{"compound": "NbRu2Al3", "space_group": "P4/mmm", "method": "GGA-PBEsol", "bulk modulus [GPa]": 189}
{"compound": "tetragonal ordered Tl₂S₂.₅Te₀.₅", "space_group": "No. 87", "method": "SevenNet-l3i5 (machine-learned potential)", "bulk modulus [GPa]": 34}
{"compound": "rhombohedral Ga₅N₄Sb", "space_group": "No. 160", "method": "PET-MAD-S 1.6 (machine-learned potential)", "bulk modulus [GPa]": 98}
{"compound": "cubic Lu₄P₃Bi", "space_group": "No. 221", "method": "SOGGA11", "bulk modulus [GPa]": 78}
{"compound": "Sc4MnPd2Zn", "space_group": "R-3m", "method": "PET-OMat-S (machine-learned potential)", "bulk modulus [GPa]": 88}
{"compound": "Rb2CdSnTe4", "space_group": "I-42m", "method": "r²SCAN", "bulk modulus [GPa]": 17}
{"compound": "monoclinic CoAu₅", "space_group": "No. 12", "method": "EAM (force field)", "bulk modulus [GPa]": 174}
{"compound": "trigonal Sr₃Mg₂Ag₂P₄", "space_group": "No. 164", "method": "GGA-PBEsol", "bulk modulus [GPa]": 61}
{"compound": "trigonal Ti₃Pt₂NiGe₃", "space_group": "No. 156", "method": "GGA-PBEsol", "bulk modulus [GPa]": 163}
{"compound": "TaMnCoAl", "space_group": "F-43m", "method": "PET-OMat-S+D3(BJ) (machine-learned potential)", "bulk modulus [GPa]": 222}
{"compound": "rhombohedral Zr₂IrNi₃", "space_group": "No. 166", "method": "PET-OMat-S (machine-learned potential)", "bulk modulus [GPa]": 186}
{"compound": "CoAgCu5", "space_group": "R3m", "method": "EAM (force field)", "bulk modulus [GPa]": 122}
{"compound": "tetragonal Sc₂FeGa₄Sn₂", "space_group": "No. 139", "method": "r²SCAN", "bulk modulus [GPa]": 87}
{"compound": "HgGe3C2", "space_group": "P3m1", "method": "PET-MAD-S 1.6 (machine-learned potential)", "bulk modulus [GPa]": 101}
{"compound": "rhombohedral ScCuOSe", "space_group": "No. 166", "method": "SevenNet-0 (machine-learned potential)", "bulk modulus [GPa]": 112}
{"compound": "hexagonal La₃Zn₄Si₂", "space_group": "No. 189", "method": "PET-OMAD-S (machine-learned potential)", "bulk modulus [GPa]": 70}
{"compound": "cubic Ba₂IrPdO₆", "space_group": "No. 225", "method": "GGA-PBEsol", "remark": "doubtful: the cells may be in different spin or electronic states, so their differences needn't come from the stated change", "bulk modulus [GPa]": 144}
{"compound": "tetragonal LiMgAsO₄", "space_group": "No. 82", "method": "SevenNet-0 (machine-learned potential)", "bulk modulus [GPa]": 50}
{"compound": "Sc2SnO", "space_group": "P63/mmc", "method": "MACE-MPA-0 (machine-learned potential)", "bulk modulus [GPa]": 93}
{"compound": "cubic HfFe₅", "space_group": "No. 216", "method": "DFT-LDA", "bulk modulus [GPa]": 206}
{"compound": "rhombohedral FeCoF₆", "space_group": "No. 148", "method": "CHGNet 0.3.0 (machine-learned potential)", "bulk modulus [GPa]": 30}
{"compound": "tetragonal SrTaNO₂", "space_group": "No. 99", "method": "GGA-PBEsol", "bulk modulus [GPa]": 155}
{"compound": "CaGa", "space_group": "Pnma", "method": "GGA-PBEsol", "bulk modulus [GPa]": 41}
{"compound": "monoclinic Se₂I", "space_group": "No. 12", "method": "PET-OMat-S+D3(BJ) (machine-learned potential)", "bulk modulus [GPa]": 19}
{"compound": "trigonal Nb₃WAl₂C₂", "space_group": "No. 156", "method": "HSE", "bulk modulus [GPa]": 199}
{"compound": "orthorhombic PbCa₃S₄", "space_group": "No. 65", "method": "PET-OMat-S (machine-learned potential)", "bulk modulus [GPa]": 55}
{"compound": "hexagonal FeGa₆Ge₂", "space_group": "No. 189", "method": "HSE", "bulk modulus [GPa]": 84}
{"compound": "CsLiTeBr4Cl2", "space_group": "C2", "method": "GGA-PBEsol", "bulk modulus [GPa]": 12}
{"compound": "trigonal MoIr₃Si₅", "space_group": "No. 156", "method": "HSE", "bulk modulus [GPa]": 221}
{"compound": "tetragonal Li₃NbO₄", "space_group": "No. 139", "method": "vdW-DF2", "bulk modulus [GPa]": 93}
{"compound": "hexagonal Nb₃Zr₃VBi₂", "space_group": "No. 189", "method": "PET-OMat-S (machine-learned potential)", "bulk modulus [GPa]": 106}
{"compound": "tetragonal Pb₂ZrO₂Se₂", "space_group": "No. 139", "method": "DFT-LDA", "bulk modulus [GPa]": 99}